Simulation summary

formula; space group; method; result
RbPb2LaBr8; P2/m; r2SCAN shifted to the HSE06 gap+SOC; "589 nm refractive index for polarization 35° off the c-axis 2.03; real part of the refractive index at 589 nm with the electric field 36° off the a axis 2.10; refractive index n along [010] at λ = 589 nm 2.11"
tetragonal MgZrNi2Bi2; I-42d; r2SCAN shifted to the HSE06 gap; "n⊥c (λ = 589 nm) 4.69; nc(589 nm) 4.22"
tetragonal CsMgAs; P4/nmm; r2SCAN+rVV10 shifted to the HSE06 gap; "n⊥c (λ = 589 nm) 2.93; nc(589 nm) 2.80"
triclinic FeGa2SeS3; P1; r2SCAN shifted to the HSE06 gap; "589 nm refractive index for polarization 40° off the c-axis 2.34; refractive index at 589 nm in a direction 22° from the b axis 2.36; real part of the refractive index at 589 nm with the electric field 18° off the a axis 2.37"
monoclinic C6H21Cl3N2; P21; r2SCAN+rVV10 shifted to the HSE06 gap; "589 nm refractive index for polarization 44° off the c-axis 1.57; real part of the refractive index at 589 nm with the electric field 45° off the a axis 1.59; refractive index n along [010] at λ = 589 nm 1.63"
Cu2MgSiS4; I-42m; r2SCAN shifted to the HSE06 gap; "n⊥c (λ = 589 nm) 2.48; nc(589 nm) 2.56"
triclinic C14H13BrClN3O3; P-1; r2SCAN+rVV10 shifted to the HSE06 gap; "real part of the refractive index at 589 nm with the electric field 25° off the a axis 1.55; refractive index at 589 nm in a direction 23° from the b axis 1.99; 589 nm refractive index for polarization 35° off the c-axis 2.24"
CuNpBr6; C2; r2SCAN+rVV10 shifted to the HSE06 gap; "refractive index at 589 nm in a direction 38° from the b axis 2.18; 589 nm refractive index for polarization 43° off the c-axis 2.29; real part of the refractive index at 589 nm with the electric field 39° off the a axis 2.41"
BaPdNpO6; P-31c; r2SCAN shifted to the HSE06 gap; "n⊥c (λ = 589 nm) 2.39; nc(589 nm) 2.14"
monoclinic KLi3Fe(C2O4)3; C2/c; r2SCAN+U shifted to the HSE06 gap; "real part of the refractive index at 589 nm with the electric field 33° off the a axis 1.52; refractive index n along [010] at λ = 589 nm 1.66; 589 nm refractive index for polarization 38° off the c-axis 1.66"
monoclinic Na3SmTm2Se6; C2/m; r2SCAN+rVV10 shifted to the HSE06 gap; "n(589 nm, E ⊥ ab) 2.40; refractive index n along [010] at λ = 589 nm 2.58; refractive index for 589 nm light polarised parallel to the a-axis 2.58"
monoclinic KCrZrS4; Pm; r2SCAN shifted to the HSE06 gap; "refractive index (589 nm, nearly ⊥ ab plane) 2.41; real part of the refractive index at 589 nm with the electric field 3° off the a axis 3.07; refractive index n along [010] at λ = 589 nm 3.42"
monoclinic C13H12N4O3S; P21/m; r2SCAN+rVV10 shifted to the HSE06 gap; "refractive index n along [010] at λ = 589 nm 1.54; real part of the refractive index at 589 nm with the electric field 43° off the a axis 1.98; 589 nm refractive index for polarization 35° off the c-axis 2.75"
zircon-type PbThV2O8; I-4m2; r2SCAN shifted to the HSE06 gap; "n⊥c (λ = 589 nm) 2.15; nc(589 nm) 2.35"
monoclinic Li3Mg2USe6; C2/m; r2SCAN shifted to the HSE06 gap; "refractive index (589 nm, nearly ⊥ ab plane) 2.82; real part of the refractive index at 589 nm with the electric field 31° off the a axis 2.95; refractive index at 589 nm in a direction 31° from the b axis 2.97"
monoclinic C8H10; P21/c; r2SCAN+rVV10 shifted to the HSE06 gap; "refractive index n along [010] at λ = 589 nm 1.63; real part of the refractive index at 589 nm with the electric field 5° off the a axis 1.78; refractive index (589 nm, nearly ⊥ ab plane) 1.88"
triclinic AgScW2O8; P1; r2SCAN shifted to the HSE06 gap; "refractive index at 589 nm in a direction 17° from the b axis 2.15; real part of the refractive index at 589 nm with the electric field 18° off the a axis 2.26; refractive index (589 nm, nearly ⊥ ab plane) 2.36"
monoclinic HoCrBr6; C2; r2SCAN+U+rVV10 shifted to the HSE06 gap; "refractive index (589 nm, nearly ⊥ ab plane) 2.05; real part of the refractive index at 589 nm with the electric field 5° off the a axis 2.10; refractive index n along [010] at λ = 589 nm 2.10"
monoclinic Sr4GeTeBr2; P2/m; r2SCAN+rVV10 shifted to the HSE06 gap; "589 nm refractive index for polarization 5° off the c-axis 2.45; refractive index n along [010] at λ = 589 nm 2.39; principal refractive index at 589 nm (axis close to the bc-plane normal) 2.69"
monoclinic BaFe4InO7; P21; r2SCAN+U shifted to the HSE06 gap; "real part of the refractive index at 589 nm with the electric field 40° off the a axis 2.27; 589 nm refractive index for polarization 40° off the c-axis 2.36; refractive index n along [010] at λ = 589 nm 2.50"
RbAcSnS3; P21/m; r2SCAN+rVV10 shifted to the HSE06 gap; "principal refractive index at 589 nm (axis close to the bc-plane normal) 2.22; 589 nm refractive index for polarization 6° off the c-axis 2.29; refractive index n along [010] at λ = 589 nm 3.01"
trigonal CaRe3(OH)3S4·3H2O; P-3; r2SCAN+rVV10 shifted to the HSE06 gap; "n⊥c (λ = 589 nm) 2.54; nc(589 nm) 2.49"
monoclinic BiTe2; C2/m; r2SCAN shifted to the HSE06 gap+SOC; "real part of the refractive index at 589 nm with the electric field 5° off the a axis 4.14; refractive index n along [010] at λ = 589 nm 3.90; refractive index (589 nm, nearly ⊥ ab plane) 4.64"
tetragonal Cs2PtI2Br4; I4/mmm; r2SCAN+rVV10 shifted to the HSE06 gap; "n⊥c (λ = 589 nm) 2.51; nc(589 nm) 2.96"